initially bare Si(111), with adatoms and rest atoms (2×2), after adsorbing 3.9 I per nm², removal of one surface atom as SiI(g), 1.53 nm² cell
functional: r2SCAN+rVV10
remark: not checked against measurements; a rebuilt layer, which a real surface needn't reach; an upper bound
removal energy (at the easiest site found, with any ligands taken from the surface): 4.71 eV